Crystal  Space group  System  Method  Remark  Result  measured
InLa6Mg  Cm, no. 8  (010) facet, d_slab = 3.8 Å  PET-OMAD-S (machine-learned potential)  -  γ_surf 0.81 J/m2  -
hexagonal close-packed Ti  -  (0001) facet, d_slab = 6.9 Å  DFT-PBEsol  -  mean nearest-neighbour distance 2.759 Å; slab thickness between the outermost nuclei 4.386 Å; shortest nearest-neighbor distance 2.759 Å  -
Si3GeSn2  Imm2, no. 44  -  PET-MAD-S 1.6 (machine-learned potential)  -  ΔEf 0.12 eV/atom  -
1T-TaS2  P-3m1, no. 164  -  PET-OMat-S (machine-learned potential)  doubtful: it includes the strain energy of another functional's geometry  ΔEf -1.02 eV/atom  TaS2 (hexagonal): formation enthalpy -354 kJ/mol (298 K)
ordered In0.5Ga0.5Se  -  atomically thin sheet  DFT-PBEsol  -  lattice parameter along the a axis 3.861 Å; vertical distance between the top and bottom atoms 5.094 Å  -
ordered CdSe0.5S0.5  Pmn21, no. 31  (100) facet, d_slab = 6.4 Å  DFT-PBE  -  VBM depth below vacuum 5.78 eV  -
SnGaTe2  P4/mmm, no. 123  (110) facet, d_slab = 15.2 Å  DFT (LDA)  doubtful: it includes the strain energy of another functional's geometry  γ_surf 0.31 J/m2  -
MoSi2-type AlAu2  I4/mmm, no. 139  -  vdW-DF-cx  -  ΔEf -0.35 eV/atom  AlAu2 (phase not stated): formation enthalpy -25 kcal/mol (298 K)
TiSi2TaC4  P3m1  V substituting for Ti, 1 in 4  DFT-PBEsol  doubtful: it includes the strain energy of another functional's geometry  substitutional energy 0.69 eV  -
CdLi3Na3Br8  C2/m, no. 12  -  DFT-PBEsol  -  bulk modulus B 21 GPa  -
ordered Si3.5Ge2.5C  R3m, no. 160  bismuth-on-germanium substitution (site 4 of 5), substitution level 1/15  DFT-PBE  -  lattice parameter along the a axis 3.756 Å; length of lattice vector c 65.06 Å; average of the 4 shortest interatomic distances from the doping site 2.615 Å; ΔV/V (per-atom volumes) 1.666 %  -
GeBiSb3Te7  P3m1, no. 156  -  rVV10  -  calculated largest gap near EF 0.205 eV; calculated occupied-unoccupied gap 0.205 eV  -
δ3-MoN  -  neutral nitrogen self-interstitial, 32-atom cell, Mo-rich growth conditions  DFT-PBEsol  -  formation enthalpy 8.27 eV  -
Ti2HfCN2  Imm2  (010) surface, 4.3 Å film  DFT-PBEsol  -  work function 2.81 eV  -
Ru3Sb  Pm-3m, no. 221  (111) facet, d_slab = 9.0 Å  DFT-r2SCAN  doubtful: it includes the strain energy of another functional's geometry  γ_surf 1.17 J/m2  -
B2 RuSi  -  (110) facet, d_slab = 4.2 Å  DFT-PBE  -  γ_surf 1.79 J/m2  -
NiCo3Si4  R3, no. 146  neutral silicon monovacancy (next to 6 Co, 1 Ni and 6 Si), 32-atom cell, μi = μi(pure element)  DFT-PBE  -  formation enthalpy 1.31 eV  -
Al2GaN3  Cm, no. 8  neutral gallium monovacancy (site 1 of 2), 36-atom cell, μi = μi(pure element)  DFT-PBE  -  formation enthalpy 7.08 eV  -
Fe2Ni  I4/mmm  -  DFT-r2SCAN  -  average DOS within approximately ±0.4 eV of the Fermi level 0.667 states/eV per atom; spin polarization near EF -59.66 %; largest atomic spin magnetic moment 2.911 μB  -
In6PAs5  Cm, no. 8  neutral arsenic monovacancy (site 2 of 5), 36 atoms/cell  DFT-r2SCAN  -  mean outward displacement of first-shell atoms from the defect site -0.289 Å; largest atomic shift in the host crystal 0.682 Å  -
InZrC2  P2/m, no. 10  -  rev-vdW-DF2  -  calculated VBM–CBM gap 0.00 eV  -
NbTaK2O6  P4/mmm, no. 123  neutral oxygen monovacancy (next to 1 Nb and 1 Ta), 30-atom cell, μi = μi(pure element)  DFT-PBEsol  doubtful: the cell, or its vacuum, may be too small for this result  formation enthalpy 5.68 eV  -
Rh2CeP2  P4/nmm, no. 129  -  MACE-MPA-0 (machine-learned potential)  -  volume 16.5 Å³ per atom  -
PdPt  C2/m, no. 12  (100) facet, d_slab = 13.7 Å  DFT-PBEsol  -  average DOS within approximately ±0.2 eV of the Fermi level 2.148 states/eV per atom  -
Sn3S2Se4  Cm  -  HSE06@PBE  doubtful: the step to a band edge, which was taken from another method's bands, may not hold here  calculated VBM–CBM gap 1.18 eV  -
MoWSe3Te  P3m1, no. 156  neutral tellurium monovacancy, 24 atoms/cell  PBE+D3(BJ)  -  mean outward displacement of first-shell atoms from the defect site -0.076 Å; largest atomic shift in the host crystal 0.100 Å  -
TiIn  P4/mmm  (110) surface, 10.5 Å film  PBE+rVV10L  doubtful: it includes the strain energy of another functional's geometry  γ_surf 1.39 J/m2  -
ordered GaP0.5Sb0.5  Pmn21, no. 31  (100) facet, d_slab = 8.3 Å  DFT (LDA)  -  calculated VBM–CBM gap 1.24 eV  -
Cd5S2Se2Te  I-4m2, no. 119  (100) facet, d_slab = 8.6 Å  DFT-PBE  -  conduction band minimum below the vacuum level 4.06 eV  -
GeSi2  P3m1, no. 156  (11-20) facet, H-capped slab of thickness 5.8 Å  DFT-PBEsol  -  conduction band minimum below the vacuum level 3.32 eV  -
TaWO4  Cmmm  -  DFT-PBEsol  -  volume 11.4 Å³ per atom  -
TiGeSi  Imm2, no. 44  (010) facet, d_slab = 7.0 Å  vdW-DF-C09  -  work function 4.18 eV  -